Q: What does r2SCAN-D4/SMD//B3LYP-D4 give for the aqueous cleavage of the Si-O bond of Si(OH)-O at a corner of the prism Si6O9, on the edge between its two triangles, whose other corners bear H (a cluster model of SiO2) by HF2⁻ (3 added explicit waters, c(etchant) = 1 mol/L, along the associative path) (remark: this method missed its lab check; in ωB97M-V/SMD it lies below a neighboring minimum, so is no barrier from that side)?
A: The free energy of the third transition state (Si-O bond breaking with hydrogen transfer) with respect to the isolated reactants at 25 °C is 29.3 kJ/mol.

Q: What does ωB97M-V/C-PCM//B3LYP-D4 give for aqueous-phase Si-C bond scission by acidic hydrolysis (H3O⁺) in the Si(OH)3-CH2SiH3 cluster model of SiC or SiCO (extra explicit H2O: 3, etchant: 1 mol/L, mechanism: dissociative) (remark: this method missed its lab check; in ωB97M-V/SMD it lies below a neighboring minimum, so is no barrier from that side; probably too high, as the hydronium must stay beside the bond)?
A: The TS3 free energy referenced to the free reactants (H transfer, 25 °C) is 131.8 kJ/mol.

Q: What does ωB97M-V/SMD//B3LYP-D4 give for F⁻-assisted hydrolysis of the Si–N bond in the silicon nitride cluster model SiF3-N(SiH3)2 in aqueous solution (3 added explicit waters, c(etchant) = 1 mol/L, along the associative path) (remark: this method missed its lab check; in ωB97M-V/SMD it lies below a neighboring minimum, so is no barrier from that side)?
A: The G(TS3, 2 H transfers) − ΣG(isolated reactants) at 25 °C is 14.8 kJ/mol, the relative Gibbs energy of TS5 (H transfer, 25 °C, separated reactants = 0) is 6.3 kJ/mol and the relative free energy of TS6 (Si-N scission, 25 °C, isolated reactants = 0) is 1.9 kJ/mol.

Q: What does ωB97M-V/SMD//B3LYP-D4 give for the aqueous cleavage of the Ge-H bond of GeH(GeH3)F-H (a cluster model of germanium) by OH⁻ (3 further explicit waters, etchant at 1 mol/L, associative path) (remark: this method missed its lab check; in ωB97M-V/SMD it lies below a neighboring minimum, so is no barrier from that side)?
A: The TS3 free energy referenced to the free reactants (H transfer, 25 °C) is 90.1 kJ/mol.

Task: estimate the DLPNO-CCSD(T)/CBS//B3LYP-D4 plus ωB97M-V/SMD solvation result for the Si–H cleavage reaction of Si(OH)2F-H with OH⁻ in water (3 added explicit waters, c(etchant) = 1 mol/L, along the associative path) (remark: this method missed its lab check; in ωB97M-V/SMD it lies below a neighboring minimum, so is no barrier from that side).
Answer: TS3 free energy referenced to the free reactants (H transfer, 25 °C) 6.0 kJ/mol

Task: estimate the ωB97M-V/SMD//B3LYP-D4 result for the aqueous cleavage of the Ge-O bond of GeCl2(OH)-OGeH3 (a cluster model of GeO2) by water (3 further explicit waters, in pure water, associative path) (remark: this method missed its lab check; in ωB97M-V/SMD it lies below a neighboring minimum, so is no barrier from that side).
Answer: TS3 free energy referenced to the free reactants (H transfer, 25 °C) 23.5 kJ/mol

Q: What does PBE0-D3(BJ)/SMD//B3LYP-D4 give for OH⁻ attack on a Si(OH)3-NHCH3 cluster representing SiCN with Si–N bond rupture in aqueous medium (3 added explicit waters, c(etchant) = 1 mol/L, along the associative path) (remark: this method missed its lab check; in ωB97M-V/SMD it lies below a neighboring minimum, so is no barrier from that side)?
A: The TS3 free energy referenced to the free reactants (H transfer, 25 °C) is 1.2 kJ/mol.

Q: What does DLPNO-CCSD(T)/CBS//B3LYP-D4 plus ωB97M-V/SMD solvation give for the aqueous cleavage of the Si-O bond of SiF3-OSiH3 (a cluster model of SiO2) by HF (3 further explicit waters, etchant at 1 mol/L, associative path) (remark: this method missed its lab check; in ωB97M-V/SMD it lies below a neighboring minimum, so is no barrier from that side)?
A: The TS3 free energy referenced to the free reactants (H transfer, 25 °C) is 19.4 kJ/mol.